Calculated properties

Sr₃PbSe₄ (P4/mmm) was studied in PBEsol, where its harmonic average of the effective mass of holes over crystal directions equals 0.205 m₀, its GH equals 28.10 GPa, its Young's modulus E in the Hill approximation equals 70.36 GPa, its elastic stiffness constant C11 equals 84.83 GPa and its elastic stiffness constant C12 equals 43.30 GPa.
Within PBEsol, PtSnS (Pca2₁) (remark: doubtful) is found to have a harmonic average of the effective mass of holes over crystal directions of 0.450 m₀.
NbSe2H (R3m) was studied in SOGGA, where its harmonic average of the effective mass of holes over crystal directions equals 1.261 m₀.
Within r²SCAN, Ba₂GaVO₆ (Fm3̄m) (remark: doubtful) is found to have a harmonic average of the effective mass of holes over crystal directions of 1.361 m₀.
Hg₃SSe₂ (C2/c) was studied in PBEsol, where its harmonic average of the effective mass of holes over crystal directions equals 0.597 m₀, its GH equals 11.73 GPa, its Young's modulus E in the Hill approximation equals 29.54 GPa, its Poisson's ratio (Hill) equals 0.259 and its longitudinal sound velocity vl (polycrystalline) equals 2.042 km/s.
Within PBEsol, FrK2TaO4 (I-42m) is found to have a harmonic average of the effective mass of holes over crystal directions of 2.558 m₀, a GH of 10.61 GPa, a Young's modulus E in the Hill approximation of 28.68 GPa, an elastic stiffness constant C11 of 67.59 GPa and an elastic stiffness constant C12 of 18.48 GPa.
Within optB86b-vdW, ordered Hg₀.₂₅Mg₀.₇₅Se (P4̄3m) is found to have a harmonic average of the effective mass of holes over crystal directions of 0.360 m₀, a GH of 14.50 GPa, a Young's modulus E in the Hill approximation of 39.46 GPa, an elastic stiffness constant C11 of 57.90 GPa and an elastic stiffness constant C12 of 41.69 GPa.
Within optB88-vdW, Rb2InSbTe4 (P2/m) (remark: doubtful: the gap is so narrow that the bands may be inverted) is found to have a harmonic average of the effective mass of holes over crystal directions of 0.950 m₀.
Within r²SCAN, Li₂BeS₂ (Ibam) (remark: doubtful) is found to have a harmonic average of the effective mass of holes over crystal directions of 0.857 m₀.
Within mTASK, Ca₃BPO₃ (P6₃/mmc) (remark: doubtful) is found to have a harmonic average of the effective mass of holes over crystal directions of 1.625 m₀.
Within r2SCAN+D3(BJ), Y₂GeMoO₈ (I4̄) (remark: doubtful) is found to have a harmonic average of the effective mass of holes over crystal directions of 3.291 m₀.
MgLuNO (Pmma) was studied in r2SCAN+D3(BJ)-ATM, where its harmonic average of the effective mass of holes over crystal directions equals 0.499 m₀.
Within r²SCAN, Ca₂BiSbO₆ (R3) (remark: doubtful) is found to have a harmonic average of the effective mass of holes over crystal directions of 1.770 m₀.
Within TASK, AuNO₂F₆ (P2/m) (remark: doubtful) is found to have a harmonic average of the effective mass of holes over crystal directions of 3.618 m₀.
ordered Ca₄NSbTe₀.₅Se₀.₅ (Amm2) was studied in r²SCAN, where its harmonic average of the effective mass of holes over crystal directions equals 0.319 m₀.
LuIrF6 (R-3) was studied in PBEsol (remark: doubtful), where its harmonic average of the effective mass of holes over crystal directions equals 4.274 m₀.